1. gaseous In(iPr-fmd)2, name: bis(N,N'-diisopropylformamidinato)indium: binary-encounter-Bethe (BEB) theory on G0W0 levels//ωB97X-D3(BJ) (remark: this method missed its lab check) peak total electron-impact ionization cross section 55.0 Å²